{"formula": "the gas-phase dissociative electron attachment e⁻ + ZnMe(OCH2CF3) → Zn(OCH2CF3) + CH3⁻", "xc": "r2SCAN-D4//ωB97X-D3(BJ)", "remark": "not checked against measurements", "0 K thermochemical limit for the reaction [eV]": 3.16}
{"formula": "Mo(CO)5 adsorbed on Mo/Si-terminated tetragonal MoSi2(110)", "xc": "optB88-vdW//rev-vdW-DF2", "remark": "the same calculation in rev-vdW-DF2 missed its lab check; a pose with a barely broken bond is lower; some starts fell apart, so it may be short-lived", "formation energy w.r.t. Mo(s) + CH4(g) + H2O(g) + H2(g) [eV]": 6.57}
{"formula": "amorphous InGaZnO4", "case": "Zn atom (bonded to 4 O; 3.83 Å from the defect) at an O vacancy holding one H (charge +1; as H on metal; the missing O was bonded to 1 In and 2 Zn; nearest metals Zn at 2.0 Å, In at 2.1 Å, Zn at 2.3 Å, Ga at 2.8 Å and Ga at 3.0 Å)", "xc": "r²SCAN", "remark": "not checked against measurements; a learned potential made the glass; without the cell's charged background, about 0.2 eV higher per unit of positive charge; with the core hole its sign may differ", "initial-state ΔBE(Zn 1s) vs. the Zn mean in the defect-free film [eV]": 0.15, "initial-state ΔBE(Zn 1s) vs. the same atom without the defect [eV]": 0.09}
{"formula": "a-InGaZnO (In:Ga:Zn = 2:1:1)", "case": "metal atom (of those within 4 Å) whose 1s level changes most at interstitial H (charge +1)", "xc": "LAK ΔSCF on r2SCAN geometries", "remark": "not checked against measurements; a learned potential made the glass", "Ga 2p binding energy shift scatter (1σ, 4 sites where the selected atom is Ga) [eV]": 0.18}
{"formula": "monoclinic hafnium oxide", "sg": "P21/c", "case": "Br dopant on an O site, 3-fold Hf-coordinated O site, mean distance 2.08 Å, total magnetic moment 1 μB for q = +2 and 0 μB for q = +1", "xc": "DD-r2SCAN", "remark": "it has rearranged away from the named sites; one charge is never the lowest (negative U); such values missed their lab check", "luminescence band width at 0 K for capture of an electron by the defect with charge +2 [eV]": 0.54}
{"formula": "alpha-alumina", "sg": "R-3c", "case": "F–H complex (F_{O}–H_{i}), most favourable atomic arrangement for each defect charge", "xc": "HSE", "remark": "the pair may not be bound; not checked against measurements", "relaxation volume in charge state +2 with the Fermi level at the valence band maximum [Å3]": 7.0, "relaxation volume ΔV_rel of the +2 charge state, Fermi energy at the conduction band edge [Å3]": 23.5, "dΔE_f/dε for (001) in-plane biaxial strain (positive in tension), q = +2, εF = 0 at the VBM [meV/%]": 63, "minimum ∂E_form/∂ε over orientations, uniaxial tension along [100] with lateral relaxation, charge state +2, Fermi level at Ev [meV/%]": 11, "max ∂E_form/∂ε for [100] uniaxial stress, tension positive, maximum taken over orientations, charge state q = +2, εF = VBM [meV/%]": 29}
{"formula": "reaction SnBrI2(g) + e⁻ → SnI2(g) + Br⁻(g)", "xc": "CCSD(T)//ωB97X-D3(BJ)", "remark": "not checked against measurements", "0 K thermochemical limit for the reaction [eV]": -1.72}
{"formula": "clean (100) surface of TiN", "case": "reaction [C4H9S]* + WCl5 → Cl* + [C4H9S]WCl4 at a full inhibitor layer of butanethiol (bound by BuSH → C4H9S* + ½ H2; 5.6 per nm²), surface cell area 1.78 nm², p = 10 Pa", "xc": "transition-state theory on r2SCAN+rVV10", "remark": "not checked against measurements; from a constrained structure, not a true saddle; in the adsorbed product the ligand only bridges to the surface; other bonds change too; the reference layer relaxed to a lower form; the top may be a constrained point on the way into the layer; with estimated vibrations", "log kb (base 10, backward reaction, s⁻¹) at 400 °C": -0.4}
{"formula": "amorphous In-Zn oxide (In:Zn = 1:1)", "case": "O atom (neighbours In at 2.13 Å (which has 5 O), In at 2.14 Å (6 O), In at 2.18 Å (4 O), Zn at 2.23 Å (4 O); 2.82 Å from the defect) at an O vacancy (charge +1; the missing O was bonded to 3 In and 1 Zn; nearest metals In at 2.1 Å, In at 2.5 Å, Zn at 2.6 Å, In at 2.9 Å and Zn at 3.4 Å)", "xc": "LAK on r2SCAN geometries", "remark": "not checked against measurements; a learned potential made the glass; it may ionize in a larger cell; this form is never the stable one in HSE06", "¹⁷O a_iso [MHz]": -68.2, "¹⁷O hyperfine tensor eigenvalue closest to zero [MHz]": -57.6, "intermediate-magnitude principal component of the oxygen-17 hyperfine interaction [MHz]": -57.9, "largest-magnitude principal value of the ¹⁷O hyperfine tensor [MHz]": -89.1}
{"formula": "hydroxylated bixbyite In2O3(111), with 3.4 bridging OH per nm², after replacing 1.1 OH per nm² by Br", "case": "reaction OH(surface) + HBr(g) → Br(surface) + H2O(g), 1.78 nm² cell", "xc": "RPBE//r2SCAN+rVV10", "remark": "not checked against measurements", "average ΔE of reaction over the coverage range from zero to the present coverage [eV]": -1.03, "average reaction energy from 0.6 per nm² to this coverage [eV]": -1.02}
{"formula": "ring-opening step cyclo[SiSiSi]* → SiSiSi* on the Mo(321) surface", "xc": "RPBE//rev-vdW-DF2", "remark": "an adsorbate's atoms are at most weakly bonded to each other; the saddle has no imaginary mode on a rigid slab", "barrier height from the adsorbed reactant to the transition state [eV]": 0.14}
{"formula": "a-InGaZnO (In:Ga:Zn = 1:1:4)", "case": "O atom (bonded to 4 Zn at 1.98 to 2.05 Å), defect-free quenched configuration #4", "xc": "LAK on r2SCAN geometries", "remark": "such values missed their lab check; a learned potential made the glass", "nuclear quadrupole coupling constant C_Q of ¹⁷O [MHz]": 2.05}
{"formula": "HF-adsorbed α-cristobalite SiO2(101) (4.9 molecules/nm² on a surface already bearing 4.9 F/nm²)", "case": "removal of one surface atom as H2O(g), surface unit cell of 1.63 nm²", "xc": "rev-vdW-DF2//r2SCAN+rVV10", "remark": "not checked against measurements; a rebuilt layer, which a real surface needn't reach; an upper bound", "minimum removal energy over the sites sampled, any ligands coming from the surface [eV]": 0.28}
{"formula": "amorphous ternary oxide containing indium and gallium in a mole ratio of 1 to 1", "case": "Ga atom (bonded to 4 O; 3.60 Å from the defect) at an O vacancy holding one H (charge +1; as H on metal; the missing O was bonded to 2 In and 1 Ga; nearest metals Ga at 1.7 Å, In at 2.1 Å, In at 2.8 Å, Ga at 3.1 Å and Ga at 3.2 Å)", "xc": "HSE06 on r2SCAN geometries", "remark": "such values missed their lab check; a learned potential made the glass", "⁷¹Ga quadrupole coupling constant (C_Q) [MHz]": -20.5}
{"formula": "the (10-14)[1-210] symmetric tilt grain boundary in hcp Zr", "xc": "r²SCAN", "remark": "may include another fault beside the boundary; may depend on the cell's size", "smallest distance between two Zr atoms [Å]": 2.80}
{"formula": "tungsten disilicide", "sg": "I4/mmm", "case": "vacancy-mediated Na diffusion, occupying the Si lattice site, associated with a missing Si atom", "xc": "RPBE on r2SCAN geometries", "remark": "the same calculation in r2SCAN missed its lab check; may not be converged with the cell's size", "extrinsic diffusion activation energy (fixed vacancy concentration) [eV]": 0.92}
{"formula": "reaction TaCp(CO)4(g) + 9/2 [Al(CH3)2Cl]2(g) + 5 H2(g) → Al3Ta(s) + 6 Al(CH3)3(g) + CpH(g) + 4 CO(g) + 9 HCl(g)", "xc": "rev-vdW-DF2", "remark": "this method missed its lab check, putting depositions too far uphill", "electronic energy of reaction [eV]": 19.29, "Gibbs free energy change at 200 °C for gaseous reactants and products each at 1 bar [eV]": 11.59, "Gibbs free energy change at 300 °C for gaseous reactants and products each at 1 bar [eV]": 10.08, "Gibbs free energy change at 400 °C for gaseous reactants and products each at 1 bar [eV]": 8.61}
{"formula": "clean copper (111) versus OH-terminated amorphous Al2O3 (7.2 OH/nm²)", "case": "initial uptake of isopropoxodimethylaluminium with no inhibitor, precursor supplied at 10 Pa", "xc": "transition-state theory on optB88-vdW//r2SCAN+rVV10 (no better than guessing on published processes)", "remark": "r2SCAN+rVV10 missed its lab check on sticking probabilities; first steps on ideal surfaces, not a film's selectivity; one patch of a glass that a learned potential made; the slab has a lower form; this approach missed its lab check on selectivity; uptake on Al2O3 may be too high; uptake on Cu(111) may be too high", "log10(R_Cu(111)/R_Al2O3) for uptake at 150 °C": -0.1, "log10(R_Cu(111)/R_Al2O3) for uptake at 250 °C": -0.6}
{"formula": "a 5-atom Al cluster on Co(0001)", "case": "lowest form found, unreacted with the surface", "xc": "RPBE", "remark": "the same calculation in r2SCAN+rVV10 missed its lab check; a larger cell may hold a lower, longer shape", "binding energy per atom relative to isolated adatoms (positive = bound) [eV]": 0.38, "adatom detachment energy (one atom, final state an isolated adatom) [eV]": 0.60, "E/atom above the bulk metal [eV]": -0.35, "cohesive energy per atom of the adsorbed cluster, including its bonding to the surface, vs. free atoms (positive = bound) [eV]": 3.51, "energy required to break up into separate 3- and 2-atom clusters on the surface [eV]": 0.67}
{"formula": "OCHNCHC(O)O adsorbed on Cu(111)", "xc": "rev-vdW-DF2", "nearest-neighbour O_ads–Cu_surf distance [Å]": 1.97, "nearest-neighbour N_ads–Cu_surf distance [Å]": 2.05, "nearest-neighbour C_ads–Cu_surf distance [Å]": 2.09, "longest intra-adsorbate O-C bond length [Å]": 1.29, "longest intra-adsorbate C-H bond length [Å]": 1.11, "longest intra-adsorbate C-N bond length [Å]": 1.44}
{"formula": "reaction ZnCl2(NH3)(g) → ZnCl2(g) + NH3(g)", "xc": "ωB97M-V//ωB97X-D3(BJ)", "remark": "not checked against measurements", "BDE at 0 K [eV]": 0.84}
{"formula": "dissociation step *RuH(PF2)2(PF3)2 → *RuH(PF2)2(PF3) + *PF3 on the (0001) facet of Ru", "xc": "RPBE//rev-vdW-DF2", "remark": "a bond is so stretched that an adsorbate may be little more than its pieces; the barrier may be far too high, as the path may not begin at the reactant's lowest pose; the path may not begin at the reactant's pose", "barrier height from the adsorbed reactant to the transition state [eV]": 0.63}
{"formula": "the gas-phase dissociative electron attachment e⁻ + Co(iPr-amd) → Co + iPr-amd⁻", "case": "iPr-amd: N,N'-diisopropylacetamidinato", "xc": "ωB97M-V//ωB97X-D3(BJ)", "remark": "not checked against measurements", "0 K thermochemical limit for the reaction [eV]": 1.37}
{"formula": "Nb(CH3)* → Nb(CH2)* + H* on the Si-terminated NbSi2(10-12) surface", "xc": "r2SCAN+rVV10//rev-vdW-DF2", "remark": "this method puts whole depositions too far uphill", "reaction energy for separately adsorbed reactants and products [eV]": -0.14}
{"formula": "α-quartz GeO2", "sg": "P3121", "case": "N on O's site, charge +1, spin 1, about C1 symmetry, nucleus: Ge with 3 O at 1.71 to 1.72 Å and 1 N at 1.95 Å, 1.95 Å from the atom with the most spin", "xc": "HSE", "remark": "a lower, rearranged state exists; the isotropic part lacks core polarization", "isotropic ⁷³Ge hyperfine constant [MHz]": 7.92, "anisotropic ⁷³Ge hyperfine coupling constant b (A∥ = a + 2b) [MHz]": 0.23}
{"formula": "silicon", "case": "Al at an interstitial site, q = +1, n_def = 1 × 10²⁰ cm⁻³, no scattering by free carriers", "xc": "r2SCAN + T-matrix and Boltzmann transport", "remark": "this method missed its lab check on dopants that give free carriers", "relative lowering of the 300 K lattice thermal conductivity [%]": 35, "additional thermal resistivity at 300 K [m K/kW]": 3.3}
{"formula": "a free-standing (10-10) film of 6 cation layers cut from wurtzite (P63mc) AlN", "case": "2×1 cell, with 3 HF taken up on each face per 31 Å² cell", "xc": "r2SCAN on r2SCAN+rVV10 geometries", "remark": "not checked against measurements", "γ_surf (mean of both faces, relative to the crystal and free HF at 0 K) [J/m²]": -1.59, "E − E(bulk P63mc wurtzite + free HF) at 0 K [meV per cation]": -254.5, "ΔE per adsorbed HF with respect to the clean film (negative when adsorption is favored) [eV]": -2.588}
{"formula": "one excess In atom in hydrogenated a-SiN at 20 at.% H", "case": "charge state +2, EF at midgap, averaged over the lowest-energy site of each cell", "xc": "r²SCAN", "remark": "not checked against measurements; the glass is a bond-switching model; the guest binds to a flaw of the glass in some cells", "E_sol vs. bulk In [eV]": 3.31, "solution energy relative to an isolated In atom [eV]": 0.91}
{"formula": "pseudomorphic Ta/Al(100)", "xc": "rev-vdW-DF2", "remark": "the same calculation in r2SCAN+rVV10 missed its lab check on wetting", "wetting energy per atom for monolayer 1 (relative to unstrained bulk metal, negative if wetting is favorable) [eV]": 0.83, "layer-resolved formation energy per atom, ML 2, relative to unstrained bulk metal [eV]": 0.04, "layer-resolved formation energy per atom, ML 3, relative to unstrained bulk metal [eV]": 0.14, "surface energy change Δγ at 1 ML, with the film metal referenced to its bulk [J/m²]": 1.63, "Eb(1 ML) = (E_slab + N E_atom − EML/slab)/N [eV]": 7.42, "overlayer-to-subsurface energy difference per atom, E_sub − E_surf, for the first ML capped by one substrate layer [eV]": -1.00}
{"formula": "gaseous Ir(MeCp)(CO)2", "xc": "PBE0-D3(BJ)", "shortest Ir-C bond in the coordination sphere of the central atom [Å]": 1.841, "max. Ir-C bond length (central atom to ligand) [Å]": 2.279, "intrinsic atomic orbital charge on the central Ir [e]": 0.62, "Bader charge of the central Ir atom [e]": 0.54}
{"formula": "dipolar dissociation (DD) channel e + MoH3 → H⁻ + [MoH2]⁺ + e (gas phase, rearranged cation)", "xc": "r2SCAN-D4//ωB97X-D3(BJ)", "remark": "not checked against measurements", "0 K thermochemical limit for the reaction [eV]": 9.08}
{"formula": "amorphous ternary oxide containing indium and zinc in a mole ratio of 1 to 3", "case": "O atom (bonded to 1 In and 2 Zn at 1.88 to 2.12 Å), defect-free quenched configuration #2", "xc": "LAK on r2SCAN geometries", "remark": "such values missed their lab check; a learned potential made the glass", "nuclear quadrupole coupling constant C_Q of ¹⁷O [MHz]": 3.30}